Calculated properties

r2SCAN+rVV10//rev-vdW-DF2 gives C/HfSi(210) (atomic adlayer, Si-terminated substrate, b < c < a) (surface cell area 1.07 nm²) (remark: not checked against measurements; the surface itself rearranges) an E_f per adsorbate at 0.9 nm⁻² (average, referenced to CH4(g) and H2(g)) of 2.37 eV, an E_f per adsorbate at 3.7 nm⁻² (average, referenced to CH4(g) and H2(g)) of 2.27 eV, an E_f per adsorbate at 5.6 nm⁻² (average, referenced to CH4(g) and H2(g)) of 2.22 eV, an E_f per adsorbate at 7.5 nm⁻² (average, referenced to CH4(g) and H2(g)) of 2.22 eV, an E_f per adsorbate at 8.4 nm⁻² (average, referenced to CH4(g) and H2(g)) of 2.25 eV and an E_f per adsorbate at 11.2 nm⁻² (average, referenced to CH4(g) and H2(g)) of 2.32 eV.
RPBE//rev-vdW-DF2 gives an adlayer of MoCp on Si-terminated hexagonal MoSi2(10-11) (surface cell area 1.78 nm²) (remark: not checked against measurements; the surface itself rearranges; may be far too high, as forms that rebuild the surface were set aside) an average formation energy per adsorbate at a coverage of 3.9 nm⁻², relative to bulk Mo and gas-phase CH4 and H2 of 6.40 eV.
optB88-vdW//rev-vdW-DF2 gives a layer of CH3CH(CH3)O adsorbed on the silicon-terminated (210) face of TiSi (indexed with b < c < a) (surface cell area 0.97 nm²) (remark: not checked against measurements; the surface itself rearranges; at best metastable in rev-vdW-DF2; a forced packing, past saturation) a coverage-dependent average formation energy per adsorbate, θ = 7.2 nm⁻², relative to CH4, H2O and H2 in the gas phase of 1.86 eV.
RPBE//rev-vdW-DF2 predicts that CH adsorbed on Ir(211) (surface cell area 1.09 nm²) (remark: lies above a mixture of thinner and denser layers in rev-vdW-DF2) has an E_f per adsorbate at 13.7 nm⁻² (average, referenced to CH4(g) and H2(g)) of 1.61 eV.
rev-vdW-DF2 gives an adlayer of MeCp on Hf/N-terminated HfN(100) (surface cell area 1.03 nm²) (remark: not checked against measurements; a forced packing, past saturation; the program warned about an electronic state) an E_f per adsorbate at 4.9 nm⁻² (average, referenced to CH4(g) and H2(g)) of 5.77 eV.
r2SCAN+rVV10//rev-vdW-DF2 predicts that adsorbed N(CH3)2 on the Al/Co-terminated (110) surface of CoAl (surface cell area 0.91 nm²) (remark: not checked against measurements; the surface itself rearranges; at best metastable in rev-vdW-DF2; a forced packing, past saturation; lies above a mixture of thinner and denser layers in rev-vdW-DF2; the energy of spin polarization is rev-vdW-DF2's; the slab's lower magnetic state isn't used) has a coverage-dependent average formation energy per adsorbate, θ = 7.7 nm⁻², relative to CH4, NH3 and H2 in the gas phase of 3.36 eV.
optB88-vdW//rev-vdW-DF2 gives an adlayer of iPr-amd on Cu(111) (1.41 nm² cell, iPr-amd: N,N'-diisopropylacetamidinate) (remark: not checked against measurements) a coverage-dependent average formation energy per adsorbate, θ = 0.7 nm⁻², relative to CH4, NH3 and H2 in the gas phase of 5.78 eV, a coverage-dependent average formation energy per adsorbate, θ = 1.4 nm⁻², relative to CH4, NH3 and H2 in the gas phase of 5.68 eV and a coverage-dependent average formation energy per adsorbate, θ = 2.1 nm⁻², relative to CH4, NH3 and H2 in the gas phase of 6.22 eV.
r2SCAN+rVV10//rev-vdW-DF2 predicts that an adsorbed layer of fluorine atoms on the N termination of epsilon-TaN(10-11) (surface cell area 1.12 nm²) (remark: not checked against measurements; the surface itself rearranges; at best metastable in rev-vdW-DF2; may be far too high, as forms that rebuild the surface were set aside) has an adlayer formation energy per adsorbate at 19.7/nm², with gas-phase F2 as the reference state of -3.63 eV.